* Fe₂PtCoNi₄ (P4/mmm): DFT (PBEsol) (remark: doubtful) MAE (positive for easy axis) -0.142 meV/atom, Ku -2.023 MJ/m³
* MnPt3Ni4 (P4/mmm), -1% biaxial strain in the (001) plane: DFT-LDA (remark: not the ground state; doubtful) MAE (positive for easy axis) 0.138 meV/atom, Ku 1.849 MJ/m³, orbital magnetic moment of the most magnetic element 0.007 μB, strain energy -4.074 meV/atom, mean in-plane normal stress in the tension-positive convention 1.269 GPa
* TaRhCoPt (Pmmm): DFT (PBEsol) MAE (positive for easy axis) -0.020 meV/atom, Ku -0.232 MJ/m³, orbital magnetic moment of the most magnetic element 0.000 μB, VRH Poisson's ratio 0.265, longitudinal sound speed in the polycrystalline material 5.500 km/s, transverse elastic wave velocity in the polycrystal 3.111 km/s
* Fe₄PtNi (P6/mmm), -1% biaxial strain in the (0001) plane: DFT (PBEsol) (remark: doubtful) MAE (positive for easy axis) -0.449 meV/atom, Ku -6.397 MJ/m³
* FePd₆Ir (P4/mmm): DFT (PBEsol) (remark: doubtful) MAE (positive for easy axis) 0.234 meV/atom, Ku 2.645 MJ/m³
* 1T-VTe2 (P-3m1), +3% biaxial strain in the (0001) plane, other dimensions held: DFT-LDA (remark: doubtful) MAE (positive for easy axis) -0.088 meV/atom, Ku -0.588 MJ/m³, orbital magnetic moment of the most magnetic element 0.002 μB, strain energy 17.06 meV/atom, mean in-plane normal stress in the tension-positive convention 3.977 GPa
* FeCu₂Ga (P4/mmm): DFT-LDA (remark: doubtful) MAE (positive for easy axis) -0.038 meV/atom, Ku -0.540 MJ/m³
* CoPd₃ (R3̄m), at 5 GPa: DFT-LDA (remark: doubtful) MAE (positive for easy axis) 0.175 meV/atom, Ku 2.149 MJ/m³; vs observed: Co0.25Pd0.75 (alloy, Fm-3m): magnetic anisotropy constant 0.07 MJ/m³ (perpendicular film anisotropy Ku = MsHk/2, 50 nm sputtered film on MgO seed, nominal composition, approximate)
* Sc₂FeCo₃ (R3̄m), +1.6% biaxial strain in the (0001) plane: DFT-LDA (remark: doubtful) MAE (positive for easy axis) -0.085 meV/atom, Ku -1.068 MJ/m³, orbital magnetic moment of the most magnetic element 0.037 μB, strain energy 5.796 meV/atom, mean in-plane normal stress in the tension-positive convention 4.425 GPa
* FePt₂Zn (P4/mmm), -1.2% biaxial strain in the (001) plane: DFT (PBEsol) (remark: doubtful) MAE (positive for easy axis) 0.195 meV/atom, Ku 2.301 MJ/m³
* HfFe₆Ir (P4/mmm), on the lattice of VFe6Ir: DFT (PBEsol) (remark: doubtful) MAE (positive for easy axis) 0.072 meV/atom, Ku 0.988 MJ/m³
* Fe4IrRhSi2 (P-4m2): DFT-LDA (remark: doubtful) MAE (positive for easy axis) -0.002 meV/atom, Ku -0.026 MJ/m³
* MnFe₂MgN (P4/mmm), -1% biaxial strain in the (001) plane: DFT (PBEsol) (remark: doubtful) MAE (positive for easy axis) -0.027 meV/atom, Ku -0.411 MJ/m³
* Hf₂MnCo₃ (R3̄m), -1.5% biaxial strain in the (0001) plane, other dimensions held: DFT (PBEsol) (remark: doubtful) MAE (positive for easy axis) -0.221 meV/atom, Ku -2.772 MJ/m³
* RaMn₂Bi₂ (I4/mmm): DFT (PBEsol) (remark: not the ground state; doubtful) MAE (positive for easy axis) 1.312 meV/atom, Ku 7.380 MJ/m³
* WFe2AuN (P4/mmm): DFT (PBEsol) (remark: not the ground state; doubtful) MAE (positive for easy axis) 0.391 meV/atom, Ku 5.120 MJ/m³
* MnFeHfGa2 (I-4m2): DFT (PBEsol) (remark: doubtful) MAE (positive for easy axis) 0.332 meV/atom, Ku 3.610 MJ/m³
* RuFeCo₄ (Pmmm), on the lattice of RuFeIr4: DFT (PBEsol) (remark: doubtful) MAE (positive for easy axis) -0.146 meV/atom, Ku -1.735 MJ/m³
* CrCu₅ (Cmmm): DFT (PBEsol) (remark: doubtful) MAE (positive for easy axis) -0.011 meV/atom, Ku -0.144 MJ/m³
* ScMnPt₂ (P4/mmm), -3.6% biaxial strain in the (001) plane: DFT (PBEsol) (remark: doubtful) MAE (positive for easy axis) 0.556 meV/atom
* CoAg₂Cu₂ (I4/mmm), +2% biaxial strain in the (001) plane: DFT-LDA (remark: doubtful) MAE (positive for easy axis) 0.040 meV/atom, Ku 0.505 MJ/m³
* PtPd₃Co₄ (I4/mmm): DFT (PBEsol) (remark: doubtful) MAE (positive for easy axis) 0.157 meV/atom, Ku 1.972 MJ/m³
* MnTe₅ (Cmmm): DFT (PBEsol) (remark: not the ground state; doubtful) MAE (positive for easy axis) 0.069 meV/atom